Within r²SCAN+rVV10, a cluster of 2 rhenium atoms on the bare (001) face of C54 TiSi2 (lowest flat-lying form) (remark: the thin slab distorts; the surface is metastable, as it has a lower form) is found to have a minimum intra-cluster Re-Re bond length of 2.55 angstrom, a shortest bond length to surface Si of 2.30 angstrom, a Bader charge transfer from the cluster to the support (positive when the cluster loses electrons) of -2.52 e, a Σm_Hirshfeld over the cluster atoms (spin only) of 0.0 Bohr magnetons and an adhesion energy relative to the free cluster frozen in its supported geometry (positive = bound) of 10.11 eV.
Within ωB97X-D3(BJ), the gas-phase protolysis SiH(N(CH3)2)3 + HBr → SiHBr(N(CH3)2)2 + HN(CH3)2 is found to have a r(Si–Br) for the bond formed in the first product of 2.24 angstrom, a Mayer bond index for the Si-Br bond formed in the first product of 1.07, a Si Hirshfeld charge (first product) of 0.38 e, a newly formed H–N bond distance in product 2 of 1.01 angstrom and a H–N Mayer bond order in the second product (new bond) of 0.98.
solid Re(C8H7)(CO)3 (C8H7 has SMILES C1=Cc2ccc[c-]2C1) (molecular crystal, space group P-1, 2 formula units per primitive cell) was studied in PBE0-D4//rev-vdW-DF2 (remark: the same calculation in rev-vdW-DF2 missed its lab check on differences between like compounds), where its electronic sublimation energy (no vibrational corrections) equals 99.8 kJ/mol, its molar sublimation enthalpy Δ_subH_m(298 K) equals 94.1 kJ/mol and its DFT-D4 dispersion term in the electronic sublimation energy equals 97.1 kJ/mol.
Within hybrid DFT (HSE06), an O vacancy with added NH near the interface of SiO2 on Si0.5Ge0.5(001) strained to Si (0.3 Å into the Si0.5Ge0.5 from interface 1) (remark: one site in one model; the passivant doesn't stay bonded at the defect; its rebonding leaves an atom further out short of a bond) is found to have a M_tot (spin) for charge state -1 of 1 Bohr magnetons and a largest atomic Hirshfeld spin population, on Si, charge state -1 of 0.49 Bohr magnetons.
Within DFT (r2SCAN), K substituted at the Ru position in non-crystalline Ru80P20 (mean over sites) (remark: not checked against measurements; a learned potential made the glass) is found to have an energy of substitution with K and Ru chemical potentials taken from the bulk elements of 4.06 eV.
Within DFT (r2SCAN), C on O's site with added F near the interface of amorphous SiO2 on amorphous InGaZnO4 (5.4 Å into the amorphous InGaZnO4 from interface 1) (remark: one site in one model; includes a wider rearrangement of the stack; an unsure charge correction; its depth differs with its charge; not checked against measurements) is found to have a binding energy of F relative to a free F atom (positive if bound), Fermi level at the CBM of amorphous InGaZnO4 of 5.75 eV.
Within ωB97M-V/C-PCM//B3LYP-D4, the aqueous oxidation of the Ge-Si bond of Ge(SiH3)2(OH)-SiH3 (a cluster model of SiGe) by H2O2 with HCl (3 further explicit waters, etchant at 1 mol/L, its parts already together, multistep oxidation) (remark: this method missed its lab check) is found to have a G(reactant complex) − G(separated reactants) at 25 °C of 9.3 kJ/mol, a free energy of TS1 (Si–O formation with H transfer) relative to the isolated reactants at 25 °C of 77.3 kJ/mol, a G_rel of the first intermediate (uncleaved bond) at 25 °C, referenced to the free reactants of 54.6 kJ/mol, a free energy of the second transition state (Ge–Si bond breaking) relative to the isolated reactants at 25 °C of 80.7 kJ/mol, a Gibbs energy of the second reaction intermediate referenced to the infinitely separated reactants (after bond scission, with no group in its place, 25 °C) of 41.5 kJ/mol and a Gibbs energy of the third transition state relative to the separated reactants (Ge-O forms, O-O breaks and 2 H transfers, 25 °C) of 79.8 kJ/mol.
Within r²SCAN+rVV10, the reaction Y* + 3 F* + 3 HI(g) → Y vacancy + YI3(g) + 3 HF(g) at a top Y atom (originally bonded to 3 O and 3 F) on fluorinated bixbyite Y2O3(111), with 3.1 F per nm² (1.94 nm² cell) (remark: this method missed its lab check on which materials etch) is found to have an overall reaction energy per atom removed of 8.99 eV.
The etch step (*C)3Si• + CH3Cl(g) → (*C)3SiCl + CH3(g) (the dangling bond taking Cl from CH3Cl) on SiC (4H polytype, (0001) surface, each top Si singly H-terminated) (0.98 nm² cell) was studied in transition-state theory on HSE06-D3(BJ)//r²SCAN+rVV10 (remark: this method missed its lab check on barriers; on the hexagonally stacked one of this polytype's two terraces; semilocal DFT tends to lower or remove radicals' barriers), where its log10 of the rate of passage through the TS in s⁻¹ per free site from the gas-phase reactant at 1 Torr and 25 °C equals 4.4, its log10 of the rate of passage through the TS in s⁻¹ per free site from the gas-phase reactant at 1 Torr and 250 °C equals 3.9, its log10 of the rate of passage through the TS in s⁻¹ per free site from the gas-phase reactant at 1 Torr and 600 °C equals 3.9, its log10 k (k in s⁻¹, reaction from the adsorbed state, 25 °C) equals 9.9, its log10 k (k in s⁻¹, reaction from the adsorbed state, 250 °C) equals 10.7 and its log10 k (k in s⁻¹, reaction from the adsorbed state, 600 °C) equals 11.2.
An H atom (neighbours Zn at 1.64 Å (which has 3 O), Zn at 1.80 Å (3 O); nearest O at 2.85 and 2.92 Å) at an O vacancy holding one H (charge 0; as H on metal; the missing O was bonded to 1 In and 3 Zn; nearest metals Zn at 1.8 Å, Zn at 2.3 Å, Zn at 2.3 Å, In at 3.1 Å and Zn at 3.6 Å) in amorphous 2:1:2 indium-gallium-zinc oxide was studied in DFT (r2SCAN) (remark: not checked against measurements; a learned potential made the glass; this form is never the stable one in HSE06), where its isotropic hyperfine coupling a_iso(¹H) equals 72.6 MHz, its smallest-magnitude eigenvalue of the ¹H hyperfine matrix equals 69.3 MHz, its principal hyperfine parameter Aii of ¹H (second largest in magnitude) equals 70.3 MHz and its principal value of A(¹H) with the largest magnitude equals 78.3 MHz.
bulk BP (F-43m) in which Ge substitutes for 3.12% of the P (N_Ge = 1.3×10²¹ cm⁻³) (periodic array of neutral dopants, at the undoped r2SCAN lattice, no spin-orbit coupling) was studied in HSE06 on r²SCAN geometries (remark: not checked against measurements), where its doping-induced shift of the lowest sublevel of the split valence band edge equals -1.123 eV, its lowest-sublevel spectral weight of the split valence band edge Ev equals 7 %, its Ev(doped) − Ev(undoped) for the second-lowest sublevel of the split edge equals 0.235 eV and its spectral weight (SW) of the second lowest of the levels split from the top of the valence band equals 92 %.
C migration at Mo(111) (toward the bulk) (1.9 C atoms/nm², from its most stable site on the surface to that up to 2.15 Å deep) was studied in RPBE on rescaled rev-vdW-DF2 geometries (remark: the same calculation in rev-vdW-DF2 missed its lab check), where its overall activation barrier Ea (not ZPE-corrected) equals 2.35 eV.